BaVO2S in P4/mmm was studied in PBEsol, where its formation energy equals -2.0 eV per atom.
Within PBEsol, InGa$_{2}$Al$_{3}$P$_{6}$ in #6 is found to have a formation energy of -0.4 eV per atom.